Formula	System	Theory	Remark	Impurity segregation energy at its preferred segregation site, relative to its preferred site in bulk copper (negative if bound) [eV]
Ta at the Σ11 (113)[1-10] symmetric tilt grain boundary in fcc Cu	1.18 solute atoms per nm²	RPBE	the same calculation in r2SCAN missed its lab check	-0.21